First-principles data

Formula & Symmetry & Case & Functional & Remark & Result \\
\hline
TiV2NbO8 & Cmm2 & W substituting for Nb, 1 in 4 & PBEsol & - & substitution energy 1.91 eV \\
tetragonal Ta2CoNi5Al4 intermetallic & I4/mmm & - & PBEsol & - & energy of formation -0.51 eV per atom \\
tetragonal zirconium niobium copper silicide (ZrNbCu2Si4) & P4mm & Sc replacing Zr, sublattice concentration 1/4 & r2SCAN+SOC & - & density of states within about 0.4 eV of the Fermi level 0.241 states/eV per atom \\
tetragonal yttrium oxytungstate & P42/mnm & Ca replacing Y, sublattice concentration 1/8 & MS2 & doubtful: it includes the strain energy of another functional's geometry & substitution energy 3.69 eV \\